1. tetragonal La2Ni3ZnAs4 (space group P-4m2): r2SCAN formation energy relative to the convex hull 53 meV per atom
2. orthorhombic RbMnScS3 (space group Cmcm): r²SCAN+SOC m_orb(Mn) for M ∥ [0.10 1 0] 0.007 Bohr magnetons, orbital magnetic moment of manganese with spins along c 0.005 Bohr magnetons
3. tetragonal Cr2AlSi3 (space group P4mm): r²SCAN+SOC magnetocrystalline anisotropy energy per unit volume 0.0071 MJ/m³, MCA energy 0.0016 meV per magnetic atom
4. monoclinic SrNi2F8 (space group C2): r²SCAN+U rms displacement of Sr along the a axis at 298 K 0.087 angstrom, rms displacement u_rms of Sr along [010] at T = 298 K 0.110 angstrom, rms displacement of Sr along c at 298 K 0.109 angstrom, rms displacement of Ni along the a axis at 298 K 0.083 angstrom, rms displacement u_rms of Ni along [010] at T = 298 K 0.080 angstrom, rms displacement of Ni along c at 298 K 0.075 angstrom
5. LiAcPt2In (space group I-4m2): r2SCAN electric field gradient Vzz at Pt -32.3 ×10²¹ V/m², ηQ(Pt) 0.80
6. Cs3Al2Sb3 (space group P21/m), Gd on Cs's site, site 2e at 0.96 0.25 0.6, in the growth that favours it most: r²SCAN+rVV10 with HSE06 band edges ΔEf(q = +2) with the Fermi energy at the VBM 0.61 eV
7. HfGa2 (space group I41/amd), electrons: HSE06+SOC 300 K Seebeck coefficient when doped to 1e+18 carriers per cubic centimeter 3 uV/K, 300 K Seebeck coefficient when doped to 1e+19 carriers per cubic centimeter 3 uV/K, 300 K Seebeck coefficient when doped to 1e+20 carriers per cubic centimeter 3 uV/K
8. rhombohedral Ca2Co2Ni15 (space group R-3m): r²SCAN+SOC magnetocrystalline anisotropy energy per unit volume 0.014 MJ/m³, MCA energy 0.0012 meV per magnetic atom
9. Cd2BeO3 (space group Cmc21), Cl on O's site, site 8b at 0.14 0.19 0.55, in the growth that favours it most: r²SCAN with HSE06 band edges (remark: further charges may be stable) energy of defect formation with the Fermi level at the gap centre -0.05 eV
10. tetragonal Nb6MoFe (space group I4/mmm): r²SCAN+SOC orbital magnetic moment of iron with spins along [1 −1 0] 0.049 Bohr magnetons, orbital magnetic moment of iron with spins along c 0.049 Bohr magnetons
11. I-42d ZnSnSb2(100) on I-42d CuInTe2(001), fit 2: r²SCAN+rVV10 with HSE06 band edges (remark: not checked against measurements) valence band offset of the film with respect to the substrate 0.16 eV, conduction band offset of the film with respect to the substrate -0.31 eV
12. β-Li3PO4: r2SCAN √⟨u²⟩ per Cartesian component for Li at 298 K 0.103 angstrom, √⟨u²⟩ per Cartesian component for P at 298 K 0.068 angstrom, √⟨u²⟩ per Cartesian component for O at 298 K 0.086 angstrom
13. orthorhombic K3AgGe4 (space group Pmmn): r²SCAN shifted to the HSE06 gap direct absorption coefficient at 589 nm 15 per μm
14. monoclinic PdCu2Au2Zn2 (space group C2/m), recoil-free γ-ray resonance absorption by gold-197: r2SCAN gold quadrupole splitting Δ 0.98 mm/s, electric field gradient Vzz at Au 8.03 ×10²¹ V/m², ηQ(Au) 0.98
15. monoclinic BaCaGa (space group C2/m): r2SCAN magnetic moment per atom 0.00 μB per atom
16. orthorhombic CaZn2Si2O7·H2O (space group Aea2), at 300 K: r2SCAN phonon frequency at 50% of cumulative κ_lat (grain size 100 nm) 72 1/cm, phonon frequency at 90% of cumulative κ_lat (grain size 100 nm) 153 1/cm
17. tetragonal Sr2TeF2 (space group I4/mmm), point defect F(Te): r²SCAN with HSE06 band edges trap depth Ec − Et (0/-) 0.15 eV
18. Ba2AgZnN (space group P21/m): r²SCAN+rVV10 Ranganathan–Ostoja-Starzewski anisotropy index 1.1
19. monoclinic CsSrMnBr5 (space group C2/c): r²SCAN+SOC m_orb(Mn) for M ∥ [1 0 0.22] 0.014 Bohr magnetons, Mn orbital moment for magnetization along the b axis 0.013 Bohr magnetons
20. triclinic Tl2(IO3)3 (space group P-1), point defect H(i): DD-RSH-CAM trap level Et − Ev (+/-) 2.61 eV, trap depth Ec − Et (+/-) 1.23 eV
21. tetragonal LaScPt (space group P4/nmm): r2SCAN electric field gradient Vzz at La 4.13 ×10²¹ V/m², absolute value of the nuclear quadrupole coupling constant of lanthanum 20.6 MHz, highest-frequency La NQR line 4.41 MHz
22. Sm7Rh3 (space group P63mc): r2SCAN electric field gradient Vzz at Rh 8.54 ×10²¹ V/m², ηQ(Rh) 0.19
23. rhombohedral YInSe2 (space group R-3m), conduction-band electrons: HSE06+SOC 900 K Seebeck coefficient when doped to 1e+18 carriers per cubic centimeter -749 uV/K, 900 K Seebeck coefficient when doped to 1e+19 carriers per cubic centimeter -581 uV/K, 900 K Seebeck coefficient when doped to 1e+20 carriers per cubic centimeter -384 uV/K, 900 K Seebeck coefficient when doped to 1e+21 carriers per cubic centimeter -192 uV/K
24. Ba3Mn2TiO9 (space group P63/mmc): r²SCAN+SOC orbital moment μL of Mn for spins parallel to the a axis -0.013 Bohr magnetons
25. orthorhombic BaSr3Ge2 (space group Pmc21), free holes: HSE06+SOC (PF/τ)_max (600 K) 13 ×10¹⁰ W/(m K² s), (PF/τ)_max (900 K) 21 ×10¹⁰ W/(m K² s)
26. cubic Sr2BiFeO6 (space group Fm-3m): r²SCAN+SOC orbital magnetic moment of iron with spins along c 0.014 Bohr magnetons
27. monoclinic C7H7N3O2 (space group Pc): r²SCAN+rVV10 shifted to the HSE06 gap maximum theoretical PV efficiency for a 0.5-micrometer-thick absorber (direct absorption only) 14.8 %
28. Ce2OBr3 (space group C2/m): r²SCAN+rVV10 average Bader charge of Ce 1.75 e, average Bader charge of O -1.38 e, average Bader charge of Br -0.71 e
29. tetragonal ZrIrPt2 (space group P4/mmm): r2SCAN absolute value of the nuclear quadrupole coupling constant of iridium 110 MHz, highest-frequency Ir NQR line 55.0 MHz, electric field gradient Vzz at Pt 4.94 ×10²¹ V/m², ηQ(Pt) 0.81
30. tetragonal ScMnSb2 (space group P4/nmm): r²SCAN+SOC magnetocrystalline anisotropy energy per unit volume 0.23 MJ/m³, MCA energy 0.13 meV per magnetic atom
31. hexagonal La3CuGeSe7 (space group P63), on the r2SCAN+rVV10 structure: G0W0@r²SCAN, plus r²SCAN's shift by spin-orbit coupling computed electronic band gap 2.30 eV [experiment: band gap = 2.0 eV (hexagonal, approximate value)]
32. Mg2IrPd (space group P4/mmm), 193Ir Mössbauer spectrum: r2SCAN iridium quadrupole splitting Δ -1.46 mm/s, electric field gradient Vzz at Ir -9.50 ×10²¹ V/m², ηQ(Ir) 0.00